First-principles data

[GW (G₀W₀@PBE)] CdSeTeZn in P3m1, no. 156: computed smallest direct gap = 1.474 eV